Calculated properties

Crystal  Space group  System  Theory  Remark  Result
H₃PO₄-assisted hydrolysis of the Si–O bond in the SiO₂ cluster model SiF₃-OSi(OSiH₃)₃ in aqueous solution  -  3 added explicit waters, c(etchant) = 1 mol/L, along the associative path  PBE0-D3(BJ)/SMD//B3LYP-D4  this method missed its lab check; the change with temperature is unreliable  per-bond log10 TST rate (rate in s⁻¹) for 1 M etchant at T = 80 °C 6.0; per-bond log10 TST rate (rate in s⁻¹) for 1 M etchant at T = 160 °C 5.2
Ir(CH2CHCHCH2)Cp adsorbed on Ir(211) precovered with 5.5 H per nm²  -  1.82 nm² cell  RPBE//rev-vdW-DF2  the same calculation in rev-vdW-DF2 missed its lab check on clean surfaces  formation energy (against Ir(CH2CHCHCH2)Cp(g)) -1.19 eV; change in adsorption energy relative to the clean surface (positive = weaker binding) 0.65 eV
amorphous Ga₂O₃  -  O atom (bonded to 3 Ga; 3.32 Å from the defect) at an O vacancy holding two H (charge 0; as two H on metals; the missing O was bonded to 3 Ga; nearest metals Ga at 1.8 Å, Ga at 1.9 Å, Ga at 2.0 Å, Ga at 2.8 Å and Ga at 3.2 Å)  LAK on r2SCAN geometries  such values missed their lab check; a learned potential made the glass  ¹⁷O C_Q 4.98 MHz
Si₂Ti  Fddd  vacancy-mediated migration of Bi, substitutional on the Si site, paired with V_Si, lattice parameters a < b < c  r2SCAN  -  QTAIM charge of Bi in the ground-state configuration -0.40 e; μ(Bi) in the lowest-energy state 0 μ_B; relaxation volume Ω_rel of the lowest-energy state 12.4 Å3; nearest bismuth-titanium separation in the lowest-energy state 2.62 Å; nearest bismuth-silicon separation in the lowest-energy state 2.79 Å